Calculated properties

1. amorphous phase of InGaZnO4 (3 K/ps quench), O atom (bonded to 1 In and 3 Zn; 3.48 Å from the defect) at interstitial H (charge +1; as a hydroxyl; nearest metals Zn at 2.4 Å, In at 2.7 Å, Zn at 2.9 Å, Ga at 3.0 Å and Zn at 3.0 Å): HSE06 on r2SCAN geometries (remark: such values missed their lab check; a learned potential made the glass; includes a lasting rearrangement of the glass) ¹⁷O quadrupole coupling constant (C_Q) -1.77 MHz